Computed values

1. amorphous SiO2 surface model (OH coverage = 4.1 nm⁻²), band of the Si-O stretch of O bonded to Hf and Si (mixed with the symmetric Hf-O stretch of O bonded to Hf and Si; motion of the slab's own bonds; the higher in wavenumber of 2 such; one mode per cell) at the reacting site before the step O-H* + (O)2HfCl2* → (O)3HfCl* + HCl (earlier: HfCl4 binds at O-H and loses Cl as HCl, then the grafted group loses Cl as HCl to another O-H), supercell cross-section 1.5 nm²: rev-vdW-DF2 (remark: one small patch, and a learned potential made the glass) mean length of the stretching bonds 1.609 Å
2. Si(100)-(2×1):H with one H bonded to each Si of every dimer, band of the C-H stretch of CH2 bonded to C and N (the lower in wavenumber of 2 such; one mode per cell) at the reacting site after the step Si-H* + Hf(NEtMe)4 → Si-NEtMe* + HfH(NEtMe)3, supercell cross-section 1.2 nm²: r²SCAN+rVV10 (remark: the product may have lower forms) mean length of the stretching bonds 1.105 Å, Cartesian force constant between the bond's two atoms (along the bond) 26.4 eV/Å²
3. β-Si3N4(0001) with 6.0 NH2/nm² and 6.0 NH/nm², band of the antisymmetric N-H stretch of weakly hydrogen-bonded NH2 bonded to Si (2 modes per cell) at the reacting site after the step N-H* + Si(nPr)Cl3 → N-Si(nPr)Cl2* + HCl, supercell cross-section 1.5 nm²: r²SCAN+rVV10 (remark: the product may have lower forms) mean length of the stretching bonds 1.011 Å, Cartesian force constant between the bond's two atoms (along the bond) 42.0 eV/Å², hydrogen-bond length from H to Cl or N 2.41 Å
4. Ge(100)-(2×1), with one OH and one H on each dimer, and every OH on the same side of the row, band of the Hf-O stretch of O bonded to Ge and Hf (mixed with the Ge-O stretch of O bonded to Ge and Hf; one mode per cell) at the reacting site after the step O-H* + HfCl4 → O-HfCl3* + HCl, 1.3 nm² cell: rev-vdW-DF2 (remark: the product may have lower forms) mean length of the stretching bonds 1.912 Å
5. hydroxylated wz-ZnO(10-10) (surface densities in nm⁻²: terminal OH 3.0, bridging OH 3.0, H2O 3.0), band of the O-H stretch of OH bonded to Zn (4 modes per cell), supercell cross-section 1.3 nm²: rev-vdW-DF2 mean length of the stretching bonds 0.972 Å
6. hydroxylated (-111) facet of monoclinic HfO2 holding 2.3 H2O molecules per nm² alongside 2.3 terminal and 2.3 bridging OH groups per nm², band of the O-H stretch of OH bonded to Hf (3 modes per cell), supercell cross-section 1.3 nm²: GGA-PBEsol mean length of the stretching bonds 0.973 Å